Calculated properties

r2SCAN+rVV10 gives the rutile modification of TiO2 ((110) film strained 25% of the way to the lattice of WO2, space group Imma, the ideal rutile cell's axes a ≤ b) (remark: not checked against measurements) a lattice constant a of 4.631 Å, a cell length b of 4.631 Å, a c-axis lattice constant of 2.906 Å, a V/Z of 31.15 Å³ and a largest departure of a unit-cell angle from 90° of 0.7 °. transition-state theory on ωB97M-V//r2SCAN+rVV10 gives the reaction HfCl4 → HfCl3* + Cl* at a full inhibitor layer of HCOOH (bound by HCOOH + OH* → CHO2* + H2O; 6.7 per nm²), less one molecule per cell, on amorphous HfO2 with 6.7 OH per nm² (1.19 nm² cell, gas at 10 Pa) (remark: not checked against measurements; from a constrained structure, not a true saddle; one patch of a glass that a learned potential made; other bonds change too; the product can fall back, so it assumes a further step that takes 1 s; with estimated vibrations) a log10 of the net rate per site in s⁻¹ at 150 °C, ignoring competing reactions of 4.0, a log10 of the net rate per site in s⁻¹ at 250 °C, ignoring competing reactions of 4.0 and a log10 of the net rate per site in s⁻¹ at 350 °C, ignoring competing reactions of 2.0. HSE06-D3(BJ)//r2SCAN+rVV10 predicts that the reaction La* + 3 F* + 2 SiH4(g) → La vacancy + LaH2F(g) + 2 SiH3F(g) at a top La atom (originally bonded to 9 F) on LaF3(0001) (1.33 nm² cell) (remark: r2SCAN+rVV10 missed its lab check on which materials etch) has an overall energy of reaction per atom etched of 8.58 eV. r2SCAN+rVV10 gives a free-standing ZrO2 slab (parent phase: monoclinic P21/c, orientation: (011), cation layers: 16) (bare) (remark: not checked against measurements) a mean cation Bader charge QB in cation layer 7 from the surface, averaged over the upper and lower faces of 2.67 e and a mean cation Bader charge QB in cation layer 8 from the surface, averaged over the upper and lower faces of 2.67 e. PBEsol + Landauer transport gives the Al-terminated θ-CuAl2(110) / 8.2 F atoms per nm² / Al2-terminated θ-CuAl2(110) junction (listed from the bottom up, close-packed rows parallel) (remark: the same calculation in r2SCAN missed its lab check on sharp joins of pure metals; an idealized interface) a RA of 1.13 fΩ m², a mean reflection coefficient for electrons of 51.0 % and an areal Landauer conductance of 0.4526 ×10¹⁵ S/m². harmonic transition-state theory on optB88-vdW//rev-vdW-DF2 gives CH2CH dissociation into CH2 and CH on the Si-terminated (011) surface of IrSi (lattice axes b < a < c) (remark: the same calculation in rev-vdW-DF2 missed its lab check on barriers) a decadic logarithm of the forward rate coefficient in s⁻¹ at 200 °C of -2.5, a decadic logarithm of the forward rate coefficient in s⁻¹ at 300 °C of 0.2, a decadic logarithm of the forward rate coefficient in s⁻¹ at 400 °C of 2.2 and a log10 of the site-normalized backward rate constant in s⁻¹ at unit coverages, 300 °C of 7.6. HSE06-D3(BJ)//r2SCAN+rVV10 predicts that the etch step (*N)2(*NH)SiCl + HF(g) → (*N)2(*NH)SiF + HCl(g) (HF replacing Cl) on (0001) face of beta-Si3N4 bearing 6.0 chlorine atoms and 6.0 NH groups per square nanometer (1.50 nm² cell) (remark: one edge is a state of the slab's back) has a calculated HOMO–LUMO gap of the thin slab before the step, including surface states of 4.97 eV, an energy of the highest occupied state of the initial slab, referenced to vacuum of -7.06 eV, a position of the slab's lowest empty level prior to reaction, with the vacuum level set to zero of -2.09 eV, a calculated electronic gap of the thin slab model at the TS geometry, counting surface states of 4.11 eV, a calculated electronic gap of the thin product slab (surface states included, no gas-phase products present) of 4.97 eV and a highest occupied energy level of the slab relative to vacuum after the reaction step and removal of any gaseous product of -7.06 eV. rev-vdW-DF2 gives the reaction Ir(hfac)(CO)2* → Ir(CF3C(O)CC(CF3)O)(CO)2* + H* on Ir(111) (hfac: hexafluoroacetylacetonate) (remark: this method puts whole depositions too far uphill) an energy change of the surface reaction, each species adsorbed on its own of -0.10 eV. HSE06 on r2SCAN geometries gives Si migration by the interstitial mechanism in Ti2AlC (space group P63/mmc) (remark: not checked against measurements; a hybrid on so coarse a k-mesh is unreliable in a metal) a migration barrier within the (001) plane of 0.25 eV. HSE06 on r2SCAN geometries gives a Ga atom (bonded to 4 O; 3.63 Å from the defect) at an O vacancy holding one H (charge +1; as H on metal; the missing O was bonded to 2 In, 1 Ga and 1 Zn; nearest metals Ga at 1.8 Å, Zn at 2.0 Å, In at 2.5 Å, In at 3.1 Å and In at 3.7 Å) in low-density a-InGaZnO4 model with ρ = 5.24 g·cm⁻³ (remark: such values missed their lab check; a learned potential made the glass; the sign means little, as η is near 1) a ⁷¹Ga quadrupole coupling constant (C_Q) of -14.7 MHz. r2SCAN gives the Y_Si defect in Si (in its lowest form at each charge) a defect relaxation volume for q = 0 of 11.4 Å³, a (dE_f/dε_∥)_min over orientations, (001) biaxial strain, tension positive, q = 0 of -128 meV/%, a maximum dE_f/dε over defect orientations for biaxial tensile strain in the (001) plane, charge state 0 of -66 meV/%, a rate of change of the formation energy with uniaxial-stress tensile strain along [110], q = 0, lowest value over orientations of -85 meV/% and a rate of change of the formation energy with uniaxial-stress tensile strain along [110], q = 0, highest value over orientations of -25 meV/%. r2SCAN+rVV10 gives W on Al(110) in pseudomorphic registry (remark: this method missed its lab check on wetting) a ΔE per atom for adding monolayer 1 from unstrained bulk metal (< 0 for wetting) of 2.00 eV, an energy per atom to add ML 2, referenced to strain-free bulk metal of 0.16 eV, an energy per atom to add ML 3, referenced to strain-free bulk metal of 0.50 eV, a change in surface energy on adding the first monolayer, relative to the bulk metal of 2.85 J/m², an Eb(1 ML) = (E_slab + N E_atom − EML/slab)/N of 6.35 eV and a burial energy per atom of the first monolayer, below the substrate's top layer of -1.83 eV. ωB97M-V//ωB97X-D3(BJ) predicts that the gas-phase dissociation GeMe2(tBu)⁺ → GeMe2⁺ + tBu (remark: not checked against measurements) has a ΔE of dissociation at 0 K of 3.40 eV. r2SCAN+rVV10 gives rutile-structured TiO2 with 1 magnesium substituted for titanium and 1 missing oxygen atom per 8 formula units (lowest arrangement found, (110) film clamped to the lattice of RuO2, space group P1, the ideal rutile cell's axes a ≤ b) (remark: this method missed its lab check; for one orientation of the dopants; the cell is polar, so this may be a frozen ferroelectric's response; r2SCAN+rVV10 missed a lab check of how strain shifts anatase's soft mode; undoped rutile TiO2 comes out much too soft) a soft-mode frequency (E ∥ a) of 29 1/cm, a soft-mode frequency ωs in the b direction of 29 1/cm, a soft-mode frequency along the c axis of 29 1/cm, a relative contribution of the soft mode to the lattice dielectric constant along a of 0.31, a soft-mode share of the b-axis lattice permittivity of 0.21 and a Δε_soft/ε_ion along c of 0.34. transition-state theory on HSE06-D3(BJ)//r2SCAN+rVV10 predicts that tris(dimethylamino)(methyl)silane adsorbed on amorphous SiO2 with 4.1 OH per 100 Å² of surface (1.45 nm² cell, gas at 10 Pa) (remark: not checked against measurements; one patch of a glass that a learned potential made; the slab has a lower form) has a log₁₀ of the equilibrium fractional surface coverage of the undissociated molecule at 250 °C, reactions excluded of -4.8. r2SCAN ΔSCF predicts that Cl on C's site next to N on C's site in 4H-SiC (space group P63mc) (4H polytype, charge +2, on the C site with 4 Si at 1.88 to 1.90 Å, atom: Cl with 4 Si at 2.21 to 2.67 Å and 1 N at 2.74 Å, part of the defect) (remark: such values missed their lab check, which had only other elements) has a Cl 2p BE shift referenced to the chlorine-on-carbon defect with charge +3 of -0.73 eV, an initial-state contribution to the Cl 2p core-level shift relative to substitutional Cl on the C site in charge state +3 of -0.83 eV and a Cl 2p XPS shift due to final-state effects (referenced to chlorine substituting for carbon in the +3 charge state) of 0.10 eV. HSE06 ΔSCF on r2SCAN+rVV10 geometries predicts that a Si atom (bonded to 3 H and N; one of 2 alike) of intact adsorbed trisilylamine on bare (0001) surface of α-Al2O3 (coverage 0.73 per nm²) (remark: its lab check passed, but had no case like this; at best metastable, as a reacted form is lower) has a binding energy Eb of the silicon 2p3/2 level with respect to the vacuum level of the surface without adsorbates (calibrated to one measured line) of 106.34 eV. r2SCAN+rVV10 gives wurtzite GaN doped with 8.33% In on the cation sites ((0001) film at +1% biaxial strain, one quasi-random Ga44In4N48 cell) (remark: this method missed its lab check) an ion-clamped dielectric constant perpendicular to c of 5.64 and an ion-clamped dielectric constant parallel to c of 5.73. r2SCAN predicts that an O atom (bonded to 2 In and 2 Zn; 3.18 Å from the defect) at an O vacancy holding one H (charge -1; as H on metal; the missing O was bonded to 2 In and 2 Zn; nearest metals Zn at 1.9 Å, In at 2.1 Å, In at 2.1 Å, Zn at 2.5 Å and In at 3.2 Å) in a-In–Ga–Zn–O with cation ratio In:Ga:Zn = 5:1:6 (remark: not checked against measurements; a learned potential made the glass; it may ionize in a larger cell; metals trap two of the electrons, and in HSE06 such forms are almost never as stable as charge +1; without the cell's charged background, about 0.2 eV higher per unit of positive charge; with the core hole its sign may differ) has an initial-state contribution to the O 1s binding energy shift from the average over O atoms in the defect-free film of -0.25 eV and an O 1s binding energy shift in the initial-state approximation, relative to the same atom without the defect of 0.01 eV. r2SCAN predicts that Al segregant at the coincidence interface between Rh(111) and β-Si3N4(0001) (one solute atom per 1.56 nm², matched at 25:3 surface cells, rotated by 30°, Si3N4 strained by 2% and 2%) (remark: this method missed its lab check; an idealized interface, with no sites tried inside the Si3N4; the host has moments that may be an artifact) has a Rice-Wang strengthening energy per solute atom (positive = strengthening, negative = embrittling), solute remaining on the Rh surface of 0.09 eV and a change in ideal work of separation per area, solute remaining on the Rh surface of 0.01 J/m². HSE06 (partly with r2SCAN force constants) + T-matrix and Boltzmann transport predicts that Zn on Be's site in wurtzite BeO (space group P63mc) (charge -2, no free-carrier scattering, averaged over directions) (remark: the same calculation in r2SCAN missed its lab check on dopants that give free carriers; the defect's scattering is probably a little low) has a number density of defects degrading the 300 K lattice thermal conductivity by 10% of 3.1e+18 cm^-3 and a number density of defects degrading the 300 K lattice thermal conductivity by 50% of 3.4e+19 cm^-3. PBE0-D3(BJ)//ωB97X-D3(BJ) gives an intermediate of the gas-phase silylation Ru(MeCp)2 + SiH4 → Ru(MeCp)(SiH3) + MeCpH (singlet, whose only reacting bonds are the old Ru-C and the new Ru-Si; MeCpH: 1-methylcyclopentadiene) (remark: not checked against measurements) a relative enthalpy ΔH at 298 K (isolated reactants taken as zero) of 99.0 kJ/mol. PBEsol gives the (211) twin boundary in rutile SnO2 (remark: not checked against measurements) a grain boundary energy of 0.852 J/m². PBE0-D3(BJ) gives the gas-phase reaction AlMe2(NiPr2) → AlHMe2 + iPrN=CMe2 (remark: not checked against measurements) a reaction enthalpy at 298 K of 160.0 kJ/mol and a reaction entropy at 298 K and 1 bar of 196 J/(mol K). RPBE gives the Σ3 (331)/(5 5 11)[1-10] asymmetric tilt grain boundary in fcc Al (remark: not checked against measurements) a W_sep of 1.58 J/m². r2SCAN+rVV10 predicts that a surface Rh atom (bonded to 9 Rh, and to C of the adsorbate; 0.1 Å above the adsorbate-free surface's top heavy atom; one of 2 alike) beside reacted CH2 (split into CH (on Rh) and H (on Rh)) on adsorbate-free Rh (111) facet (coverage 1.01 per nm²) (remark: other products may be lower) has a d_min(Rh–Rh) of 2.62 Å, a maximum bond distance r_max(Rh–Rh) of 2.78 Å and a Rh(surface)-C(adsorbate) bond distance of 1.96 Å. DD-RSH-CAM predicts that Hf on B's site in Al7BN8 (space group Cm) (an ordered alloy) (remark: a charge may not be stable; a lower state may be missing; the carriers may be the host's own; a further charge may be stable; this method missed its lab check) has a minimum stable charge q_min of -3 e. LC-ωPBE-D3(BJ)/SMD//B3LYP-D4 with no outer waters gives the aqueous conversion of [Cu(C2H6O7P2)(H2O)]⁻ (distorted T-shaped, singlet, ligand bound by 2 phosphoryl O, protonated at alcohol O and phosphoryl O ×2) to [Cu(C2H6O7P2)(H2O)2]⁻ (tetrahedral, singlet, ligand bound by 2 phosphoryl O, protonated at alcohol O and phosphoryl O ×2) (balanced by liquid water; ligand, in any protonation state: 1-hydroxyethane-1,1-diphosphonate) (remark: not checked against measurements) a standard Gibbs energy change at 25 °C of 9.4 kJ/mol. r2SCAN gives an O atom (bonded to 1 In and 3 Zn; 2.86 Å from the defect) at an O vacancy holding one H (charge +1; as H on metal; the missing O was bonded to 4 Zn; nearest metals Zn at 2.1 Å, Zn at 2.3 Å, Zn at 2.4 Å, Zn at 2.6 Å and Zn at 3.3 Å) in a-In–Ga–Zn–O with cation ratio In:Ga:Zn = 1:1:4 (remark: such values missed their lab check; a learned potential made the glass; includes a lasting rearrangement of the glass) a NQCC C_Q for ¹⁷O of 2.29 MHz and an electric-field-gradient (EFG) asymmetry η of 0.44. r2SCAN-D4/SMD//B3LYP-D4 predicts that the Si–O bond-breaking reaction of the SiO2 model cluster Si(OH)2F-OSiH3 with AcOH in water (3 further explicit waters, etchant at 1 mol/L, associative path) (remark: this method missed its lab check; the change with temperature is unreliable) has a lg(k/s⁻¹) per bond from Eyring theory at 80 °C and c(etchant) = 1 mol/L of 0.4. r2SCAN predicts that one F atom captured by the Al monovacancy in AuAl2 (space group Fm-3m) (F next to 1 Al) has a minimum F-Al distance of 1.76 Å and a F–vacancy distance (vacancy on the nearest ideal Al site) of 1.24 Å. r2SCAN predicts that an O atom (bonded to 2 Ga and 1 Zn at 1.84 to 2.03 Å) in a-In–Ga–Zn–O with cation ratio In:Ga:Zn = 3:1:1 (defect-free, quenched sample 1) (remark: such values missed their lab check; a learned potential made the glass; the sign means little, as η is near 1) has a NQCC C_Q for ¹⁷O of 3.66 MHz and an electric-field-gradient (EFG) asymmetry η of 0.97.